compound	case	theory	remark	result
an interstitial H2 molecule in amorphous In-Ga oxide (In:Ga = 1:1)	mean over sites beside voids, Fermi level at the conduction band minimum, against H2 gas	DD-PBE0	a learned potential made the glass; not checked against measurements	defect formation energy for undissociated H2 at charge 0 0.28 eV
interstitial F in amorphous In-Ga-Zn oxide (In:Ga:Zn = 1:1:2)	at a site where it rests at charge -1 as a fluoride ion, with F bonded to Zn at 2.27 Å, In at 2.29 Å, In at 2.31 Å, Fermi level at the conduction band minimum, against ½F2	HSE06 (relaxed in HSE06)	a learned potential made the glass; not checked against measurements; one site in one model	E^f (q = -1) -3.19 eV
cyclo[CH(SiI)CHCHCHCH] adsorbed on MoSi2(112), tetragonal polymorph, Si-terminated	-	optB88-vdW//rev-vdW-DF2	the same calculation in rev-vdW-DF2 missed its lab check	formation energy ΔE_f with respect to gaseous HI, SiH4, CH4 and H2 3.32 eV
interstitial O in amorphous In-Zn oxide (In:Zn = 2:1)	at a site where it rests at charge 0 as a peroxide ion, with O bonded to Zn at 2.03 Å, In at 2.18 Å, Zn at 2.44 Å, and O bonded to Zn at 2.09 Å, In at 2.28 Å, In at 2.56 Å, Fermi level at the conduction band minimum, against ½O2	HSE	a learned potential made the glass; not checked against measurements, and a related check on crystals missed; a single hole may be bound too weakly; one site in one model	E^f (q = -1) 0.76 eV
CH2CNC adsorbed on Ru(0001) precovered with 3.9 N per nm²	1.02 nm² cell	RPBE//rev-vdW-DF2	the same calculation in rev-vdW-DF2 missed its lab check on clean surfaces; the layer rearranges into a higher form than its reference, and a lower one may exist; the search may have missed a lower arrangement of the layer	formation energy (gas-phase references: CH4, NH3, H2) 5.83 eV; change in E_ads with respect to the pristine surface (positive = less strongly bound) 0.65 eV
an interstitial O2 molecule in amorphous Ga-Zn oxide (Ga:Zn = 1:5)	at a site beside a void where it rests at charge 0 as a triplet O2 molecule, with O bonded to no metal, and O bonded to Zn at 2.46 Å, Fermi level at the conduction band minimum, against O2 gas	HSE	a learned potential made the glass; not checked against measurements, and a related check on crystals missed; without dispersion; one site in one model; includes a lasting rearrangement of the glass	E^f (q = -1) -0.26 eV; E^f (q = -2) -0.69 eV
an N vacancy near the interface of Si3N4 on Si(001)	1.6 Å into the amorphous Si3N4 from interface 2, at a site bonded to 3 Si, Fermi level at the VBM of Si, against N2 molecules	r²SCAN	one site in one model; not checked against measurements	defect formation energy E_f for q = +1 2.06 eV; defect formation energy E_f for q = 0 3.81 eV
SiH2Cl adsorbed on the Si-terminated HfSi(210) surface (b < c < a)	-	RPBE//rev-vdW-DF2	the same calculation in rev-vdW-DF2 missed its lab check	formation energy (gas-phase references: SiH4, HCl, H2) -1.25 eV
CH3C(C)NCHC on Ni(111)	-	r²SCAN+rVV10//rev-vdW-DF2	the same calculation in rev-vdW-DF2 missed its lab check	formation energy (gas-phase references: CH4, NH3, H2) 6.72 eV
interstitial F in amorphous In-Ga-Zn oxide (In:Ga:Zn = 1:1:4)	at a site where it rests at charge -1 as a fluoride ion, with F bonded to Zn at 2.04 Å, Zn at 2.26 Å, Zn at 2.43 Å, In at 2.50 Å, Fermi level at the conduction band minimum, against ½F2	DD-PBE0	a learned potential made the glass; not checked against measurements; one site in one model	E^f (q = -1) -3.74 eV
acac adsorbed on Co/Si-terminated CoSi(100) precovered with 15.4 Si per nm²	1.56 nm² cell, acac: acetylacetonate	rev-vdW-DF2	this method missed its lab check on clean surfaces; the surface itself rearranges; an adsorbed state may be short-lived; the layer is metastable	formation energy (gas-phase references: CH4, H2O, H2) 3.84 eV
Al/Ni-terminated NiAl(110) surface with adsorbed Ni(CH3CH(CH3)NCHCHNC(CH3)CH3)	-	RPBE//rev-vdW-DF2	the same calculation in rev-vdW-DF2 missed its lab check	E_form using solid Ni and CH4, NH3 and H2 gases as references 10.23 eV